Computed values

HSE06 hybrid DFT gives an interface-adjacent H interstitial at the coherent Al$_{0.5}$Ga$_{0.5}$N/GaN(0001) heterointerface (6.3 Å deep on the Al$_{0.5}$Ga$_{0.5}$N side of interface 1 with Ga-polar (0001) GaN, q = +1: 1 Ga + 1 N neighbours, q = -1: 1 Al + 2 Ga neighbours) (remark: one site in one model; the H stays a proton, with its electrons on the stack's own atoms; this method missed its lab check) an isotropic 69Ga hyperfine parameter at the most spin-polarized atom in charge state 0 of 2144.6 MHz.